M-phase (P21/c) HfO₂ (011) film with 8 layers of metal ions and vacuum on both sides, surface excess of 1 O per 37 Å² on each side, as peroxo species | one-shot HSE06 on r2SCAN+rVV10 orbitals and geometries (remark: this method missed its lab check; the k-mesh can miss a band edge) | ionisation energy (from the bulk band edge, mean of both faces) 8.42 eV